DFT results

With r²SCAN, we obtain for Al₂Ga₃InN₆ (#146) (biaxially strained by -2% in the (11-20) plane) an ε_⊥ (normal to the (11-20) plane) of 1.372 %. Calculations on RhCo (#164) with PET-OMat-S (machine-learned potential) yield a Voigt–Reuss–Hill shear modulus of 105.2 GPa, a Hill Young's modulus E_H of 269.6 GPa, an elastic stiffness c11 of 368.0 GPa, an elastic stiffness c12 of 134.4 GPa, an elastic stiffness c13 of 117.2 GPa and an elastic stiffness c33 of 374.1 GPa. With HSE06, we obtain for HgPdCs₂Br₆ (#139) an E_form of -1.2 eV/atom. With PBEsol, we obtain for Zr₅HfC₆ (#12) (biaxially strained by +0.75% in the (100) plane) a density of electronic states g(E) within roughly 0.4 eV on either side of the Fermi level of 0.161 states/eV per atom, a strain energy of 1.950 meV/atom and a direction-averaged in-plane stress σ_ip (positive for tension) of 3.692 GPa. Calculations on RuBaAs (#129) with optB88-vdW+U yield a density of electronic states g(E) within roughly 0.2 eV on either side of the Fermi level of 0.763 states/eV per atom. Calculations on SnIn₇Cu₄Ni₂ (#6) with r²SCAN yield a density of electronic states g(E) within roughly 0.4 eV on either side of the Fermi level of 0.414 states/eV per atom. With optPBE-vdW, we obtain for Ga₂MnV₃C₂ (#164) (ordering with P-3m1 symmetry, 0% of pairs unlike) a calculated VBM–CBM gap of 0.0 eV. Calculations on Y₆CAs₂S₃ (#12) with MACE-MPA-0 (machine-learned potential) yield a minimum optical phonon frequency ω_min at the Γ point (imaginary modes negative) of 77.50 1/cm. With PBEsol+DMFT, we obtain for Zn₄Pd₅Ta (#123) a long-time d-shell moment in the paramagnet (maximum over sites) of 0.000 Bohr magnetons, an instantaneous d-shell moment (maximum over sites) of 0.678 Bohr magnetons and a mass enhancement factor of 1.004. Calculations on Al₃GaN₂As₂ (#8) with r²SCAN yield a minimum first-shell distance around N of 1.975 Å and a largest N–ligand distance in the first coordination shell of 2.056 Å. With PBEsol, we obtain for Ru₄Mn₂SiGe (#123) a theoretical density of 10.01 g/cm^3, an average nearest-neighbor distance of 2.538 Å, an a-axis length of 4.159 Å, a c-axis lattice parameter of 5.900 Å and an average Ru-site bond length (14 nearest neighbors) of 2.718 Å. With PBEsol, we obtain for V₂FeBaAgNaO₈ (#156) (biaxially strained by +2% in the (0001) plane) an average volume per atom of 13 Å^3/atom. Calculations on Ga4SbBi3 (R3m) (+3.38% shear strain between [1-100] and [0001]) with r²SCAN (remark: doubtful: the differences between the cells may be largely numerical noise or rounding) yield a minimum first-shell distance around Ga of 2.664 Å and a largest Ga–ligand distance in the first coordination shell of 2.750 Å. Calculations on Fe₂UGe₂ (#139) with PBEsol+SOC yield a magnetic moment of 0.2 μB per atom. Calculations on C₅H₅ClIAs (#11) (pressurized to 2 GPa) with DD-RSH-CAM yield a calculated E_g^dir of 3.950 eV. With PBEsol, we obtain for TaYO₄ (#88) (pressurized to 20 GPa) an electron band mass of 1.87 m0. Calculations on MoTa₄SSe₉ (#160) (biaxially strained by -1.2% in the (0001) plane) with r²SCAN+rVV10 yield an average volume per atom of 21 Å^3/atom. Calculations on Pb₂FeHfO₆ (#225) with TM (remark: doubtful: it includes the strain energy of another functional's geometry) yield an E_form of -1.9 eV/atom. Calculations on WSTe (#39) with BEEF-vdW (remark: doubtful: it includes the strain energy of another functional's geometry) yield an E_form of -0.2 eV/atom. With HSE06, we obtain for OsBaN₃ (#26) (keeping the BaFeN₃ lattice) a density of electronic states g(E) within roughly 0.2 eV on either side of the Fermi level of 0.153 states/eV per atom. Calculations on Ru₇NiV₂Si₆ (#42) (biaxially strained by -0.75% in the (001) plane) with r²SCAN yield an average volume per atom of 12 Å^3/atom. With PBEsol, we obtain for TiPtGa (P63/mmc) a bulk elastic modulus of 182 GPa. Calculations on Sn₂AlCo₂ (#164) (biaxially strained by -1% in the (10-10) plane) with PET-OMAD-S (machine-learned potential) yield a strain energy of 2.296 meV/atom and a direction-averaged in-plane stress σ_ip (positive for tension) of -2.363 GPa. With PBEsol, we obtain for In₃Co₃Ni₂ (#189) a density of electronic states g(E) within roughly 0.2 eV on either side of the Fermi level of 1.073 states/eV per atom, a spin polarization near E_F of -68.55 % and a largest local magnetic moment (spin contribution) of 1.221 Bohr magnetons. Calculations on TaHfTeSSe₂ (#12) (biaxially strained by -1.6% in the (010) plane) with rev-vdW-DF2 yield an average volume per atom of 23 Å^3/atom. With LDA, we obtain for Ga₂Cd₃Sr (#191) (keeping the SrAg₃Ga₂ lattice) a density of electronic states g(E) within roughly 0.2 eV on either side of the Fermi level of 0.280 states/eV per atom. With SCAN, we obtain for PdPt2AsTe (P21/m) (remark: doubtful: it includes the strain energy of another functional's geometry) an E_form of -0.3 eV/atom. With PBEsol, we obtain for LaY2Co4In2 (C2/m) an average volume per atom of 19 Å^3/atom. With PBEsol, we obtain for SmKTe₂ (#166) an average volume per atom of 36 Å^3/atom. With HISS, we obtain for RuMn₃Y₂Si₄ (#115) a calculated VBM–CBM gap of 0.0 eV. With WC, we obtain for Ga₃CuLa (#107) (+2% strain applied along the [110] axis) a density of electronic states g(E) within roughly 0.2 eV on either side of the Fermi level of 0.336 states/eV per atom, a strain energy of 2.464 meV/atom and a uniaxial stress σ (positive in tension) of 2.059 GPa. With r²SCAN, we obtain for Cr₂Ta₃ (#139) an average volume per atom of 15 Å^3/atom.